Computed values

- amorphous InGaZnO$_{4}$ quenched at 270 K/ps, Ga atom (bonded to 4 O; 3.04 Å from the defect) at interstitial H (charge -1; as H on metal; nearest metals Zn at 1.7 Å, In at 1.9 Å, Zn at 2.6 Å, Ga at 2.8 Å and Ga at 3.0 Å): LAK on r2SCAN geometries (remark: such values missed their lab check; a learned potential made the glass; usually not the lowest form at this charge) nuclear quadrupole coupling constant C_Q of ⁷¹Ga 13.2 MHz